First-principles data

interstitial F at a high-Σ asymmetric grain boundary in bcc Mo (Σ75, (3 4̄ 0)/(2 1̄1 10), 52.2°), position 67 in the MLIP stability order of 129 sites (most stable = 1), coverage of 0.67 solute atoms per nm² by r²SCAN (remark: not checked against measurements) => energy of segregation from the most favorable bulk Mo site (negative for exothermic segregation) -1.14 eV